First-principles data

Q: What does r2SCAN give for a (101̄0)-oriented surface of Hf₂Mo₃N₆Zr (space group #189) (t_film = 13.2 Å)?
A: The density of states within about 0.2 eV of the Fermi energy is 0.376 states/eV per atom.

Q: What does r2SCAN give for the (010) surface of Ti3VC2N2 (space group C2/m) (6.0 Å film) (remark: doubtful: the average over energy may be far from the value at the Fermi level itself, and can even change the other way)?
A: The density of states within about 0.2 eV of the Fermi energy is 0.470 states/eV per atom.